First-principles data

Task: estimate the ωB97X-D3(BJ) result for gaseous Ca(allyl)⁺ (singlet, cation of: (allyl)calcium).
Answer: shortest Ca-C distance (center to ligand) 2.400 Å and longest Ca-C distance (center to ligand) 2.474 Å